DFT results

Si(100)-(2×1), with one H on each dimer atom, etch step (*Si)2(*SiH)SiH + F2(g) → (*Si)2SiHF + *SiHF (F2 breaking the Si-Si dimer bond), 1.18 nm² cell | r²SCAN+rVV10 | zero-point vibrational energy correction to the reaction energy, separated reactants to product: 0.09 eV